Calculated properties

Q: What does DFT (r2SCAN) give for NaEuSiO4 (space group Pnma)?
A: The mean Bader basin volume V_Bader of Na is 8.3 Å^3, the mean Bader basin volume V_Bader of Eu is 16.0 Å^3, the mean Bader basin volume V_Bader of Si is 2.9 Å^3 and the mean Bader basin volume V_Bader of O is 17.0 Å^3.

Task: estimate the r²SCAN shifted to the HSE06 gap result for SrCuCmS3 (space group Cmcm).
Answer: long-wavelength index of refraction 2.48, ε_inf 6.13, refractive index n (λ = 589 nm) 2.64, static electronic birefringence 0.105, birefringence Δn at 589 nm 0.129 and optical absorption edge at 1 μm⁻¹ (direct transitions only) 2.89 eV

Q: What does DFT (r2SCAN) give for Y4Ga2Ge5 (space group P2/m)?
A: The plasma energy ħω_p is 3.82 eV, the root-mean-square Fermi velocity is 6.84 ×10⁵ m/s, the ρλ is 24.7 ×10⁻¹⁶ Ω m², the minimum plasma frequency is 3.10 eV, the ω_p,max is 4.79 eV and the resistivity × MFP along the best axis is 17.8 ×10⁻¹⁶ Ω m².

Q: What does r²SCAN+rVV10 give for BaErAgTe3 (space group Cmcm)?
A: The formation enthalpy is -1.47 eV atom⁻¹.

Task: estimate the DFT (r2SCAN) result for Bi3ScCr2O12 (space group C2/c).
Answer: electron effective mass for density of states calculations 2.5 mₑ, conduction band effective density of states N_c at 300 K 9.6e+19 cm⁻³, energy of the next conduction band above the lowest one 0.08 eV, hole effective mass 2.0 mₑ, valence band DOS mass 2.8 mₑ and valence-band effective DOS at 300 K 1.2e+20 cm⁻³

Q: What does DFT (r2SCAN) give for Mo2CoB2 (space group Immm)?
A: The CIELAB lightness L* is 80, the a* coordinate in CIELAB color space is 0.00, the b* (CIELAB color) is 2 and the metric chroma C*_ab is 3.

Task: estimate the r²SCAN+rVV10 result for LiCuI2 (space group I-42d).
Answer: closest Cu–I contact distance 2.60 Å and closest Li–I contact distance 2.73 Å

Q: What does DFT (r2SCAN) give for La3Ni2Ge4 (space group C2/m)?
A: The single-crystal elastic constant C11 is 138 GPa, the single-crystal elastic constant C12 is 63.4 GPa, the single-crystal elastic constant C13 is 48.4 GPa, the single-crystal elastic constant C22 is 151 GPa, the single-crystal elastic constant C23 is 64.7 GPa and the single-crystal elastic constant C33 is 145 GPa.

Q: What does r²SCAN+U give for Sr2ScMoO6 (space group C2/m)?
A: The single-crystal elastic constant C44 is 31.8 GPa, the single-crystal elastic constant C55 is 101 GPa, the single-crystal elastic constant C66 is 34.8 GPa, the single-crystal elastic constant C15 is 17.4 GPa, the single-crystal elastic constant C25 is -19.1 GPa and the single-crystal elastic constant C35 is -16.5 GPa.

Task: estimate the DFT (r2SCAN) result for YPd2Ga2 (space group I4/mmm).
Answer: hyperbolic bandwidth 0.00 eV and avg. Im ε_inter for λ from 800 to 2500 nm 33

Task: estimate the r²SCAN+rVV10 shifted to the HSE06 gap result for Ba2PCl (space group R-3m).
Answer: refractive index for 589 nm light polarised normal to the c axis 2.67 and refractive index at 589 nm for light polarized along c 2.65

Task: estimate the DFT (r2SCAN) result for ZrAl3-type Pd3Tl (space group I4/mmm).
Answer: calculated VBM–CBM gap 0.00 eV

Task: estimate the DFT (r2SCAN) result for Pu3Al (space group Pm-3m).
Answer: magnetic moment on the plutonium atom 5.37 μ_B and magnetic moment on the aluminum atom -0.17 μ_B

Task: estimate the DFT (r2SCAN) result for Ca2Ni3RhP4 (space group P-4m2).
Answer: 3d-projected electron count per Ni site in the occupied bands 8.9, band center ε_3d − E_F of occupied Ni states -2.61 eV, 4d-projected electron count per Rh site in the occupied bands 8.4, band center ε_4d − E_F of occupied Rh states -3.34 eV, 3p-projected electron count per P site in the occupied bands 3.9 and band center ε_3p − E_F of occupied P states -4.46 eV

Task: estimate the DFT (r2SCAN) result for Bi2ZnO6 (space group P-31m).
Answer: pressure coefficient of the band gap dE_g/dP 18.3 meV/GPa, calculated dE_g/d ln V -2.08 eV, calculated direct-gap volume deformation potential a_V -1.70 eV and bulk modulus of elasticity 113 GPa

Task: estimate the r²SCAN+rVV10 result for CrAt3 (space group R-3).
Answer: closest Cr–At contact distance 2.83 Å